DFT results

formula, symmetry, system, method, mean linear thermal expansion from 300 K to 800 K in dynamics under a universal potential [10⁻⁶/K], "largest less least expansion among the cell's axes, from 300 K to 800 K, in dynamics under a universal potential [10⁻⁶/K]"
Ag4CuMg4Dy, #99, temperature: 800, PET-OMat, 26.6, 20.7